First-principles data

According to PET-OMat-S (machine-learned potential), TiW2HfO8 (Pm, no. 6) (remark: doubtful: it relaxed to a cell whose proportions differ from the given one's by over 8%) has a volume of 12 Å³/atom.
At the DFT-PBEsol level, Cu2MnSnSe4 (copper manganese tin selenide) (Fmm2, no. 42) shows a volume of 24 Å³/atom.
According to MS2, a two-dimensional crystal of HfS2 (hafnium disulfide) (+2.25% biaxial strain in its plane) has a lowest optical phonon at the zone centre (negative if imaginary) of 150.4 cm⁻¹.
According to Stillinger-Weber (force field), ZnCd3Te4 (Pm, no. 6) (remark: without LO-TO splitting) has a highest zone-center phonon of 255 cm-1.
At the rVV10 level, SnBaO2 (P4mm, no. 99) (remark: doubtful) shows a mean distance from the Ba site to its 4 nearest neighbours of 2.666 Å.
According to DFT-PBEsol, Ti2LaKO6 (Amm2, no. 38) (+1% uniaxial strain along [100]) has a volume of 12 Å³/atom.
At the DFT-PBEsol level, TiHf3N4 (Pm-3m, no. 221) (+3% biaxial strain in the (001) plane, other dimensions held) shows a density of states within about 0.2 eV of the Fermi level of 0.410 states/eV per atom.
At the DFT-PBE level, GeZn2O4 (I-42m) shows a density of 4.645 g/cm³, a mean distance to the nearest neighbour of 1.843 Å, a lattice constant a of 4.809 Å, a lattice constant c of 8.267 Å and a mean distance from the Zn site to its 4 nearest neighbours of 2.000 Å. Measurements on GeZn2O4 (R-3) find a density of 4.823 g/cm³.